Calculated properties

Al3Ni in P42/n; r²SCAN; ωp: 4.08 eV; root mean square (RMS) electron velocity on the Fermi surface: 5.06 ×10⁵ m/s; resistivity–mean free path product (ρλ): 16.4 ×10⁻¹⁶ Ω m²; lowest plasma frequency ωp: 3.78 eV; ωp,max: 4.22 eV; ρ0λ along the best axis: 15.4 ×10⁻¹⁶ Ω m²